First-principles data

[r²SCAN+rVV10] clean Ge(001) 2×1, reaction PH2C(CH3)3(g) → PHC(CH3)3* + H* (dissociative adsorption) at neighbouring atoms of two dimers in one row (bare Ge and bare Ge), periodic surface cell, 2.56 nm²: d(P–Ge) at the TS (bond formed) = 2.34 Å, d(H–Ge) at the TS (bond formed) = 1.75 Å, TS bond length of the P–H bond that is cleaved = 1.91 Å, minimum possible magnitude of the imaginary frequency at the saddle point = 792 1/cm